| compound | space group | case | theory | result |
|---|---|---|---|---|
| hexagonal Er₃Nb₂B₁₀ | P6/mmm, #191 | treated as non-magnetic | DFT (PBE) | bulk elastic modulus 212 GPa |
| SrCaRu4As4 | P4/mmm | - | r2SCAN meta-GGA | formation energy from the elements -0.8 eV per atom |
| cubic NaBaAlH₆ | F4̄3m, #216 | - | HSE06 hybrid DFT | theoretical lowest direct bandgap 4.28 eV |
| monoclinic Ba₃Zr₃O₆N₂ | C2/m, #12 | - | r²SCAN+rVV10 | density 6.20 g/cm3; cohesive energy per atom 6.72 eV per atom |
| monoclinic RbAu₂NbTe₄ | P2, #3 | - | HSE06 hybrid DFT | total magnetic moment per atom 0.0 μ_B/atom |
| orthorhombic La₂Zn₇ | Cmcm, #63 | - | DFT (PBE) | formation energy from the elements -0.3 eV per atom |
| hexagonal YRhB | P6₃/mmc, #194 | - | r2SCAN meta-GGA | formation energy from the elements -0.7 eV per atom |
| orthorhombic NiBrCl | Pmn2₁, #31 | - | r2SCAN meta-GGA | formation energy from the elements -0.8 eV per atom |
| triclinic Cs₃NiO₂(O₂)₂ | P1, #1 | - | r²SCAN+U | formation energy from the elements -1.1 eV per atom |
| MnZrF6 | Imma | - | r2SCAN meta-GGA | theoretical lowest direct bandgap 2.26 eV |
| hexagonal LiSrCl₃ | P6₃/mmc, #194 | - | r²SCAN+rVV10 | total magnetic moment per atom 0.0 μ_B/atom |
| hexagonal Mn₂NiSb₂ | P6̄m2, #187 | - | r2SCAN meta-GGA | density 7.54 g/cm3; E_hull (compound itself excluded from the hull) 140 meV atom⁻¹; cohesive energy per atom 3.42 eV per atom; DOS(E_F) 0.39 per eV per atom |